DFT results

According to r2SCAN meta-GGA, Hf3Zn (Pm-3m) has a states at the Fermi level of 0.57 per eV per atom. According to r2SCAN meta-GGA, orthorhombic Ag5GaAl2 (Pbam) has a unscreened plasma energy of free electrons of 7.12 eV, a least unscreened plasma energy over polarisations of 6.68 eV, a lowest plasmon of 9.67 eV, a plasmonic quality −ε1/ε2 at 633 nm of 0.99, a sunlight absorbed by an opaque piece of 22 % and a daylight through a 10 nm film of 22 %.